Formula & System & Method & r(Si–Sb_leaving) [Å] \\
\hline
the intermediate in the aqueous cleavage of the Si-Sb bond of SiH2(OH)-SbH2 (a cluster model of antimony-doped silicon) by OH⁻ with N(CH3)4⁺ & 3 further explicit waters, etchant at 1 mol/L, its parts already together, direct path with no adduct; at this point: with the bond broken and a new group on the center & B3LYP-D4/C-PCM & 4.472 \\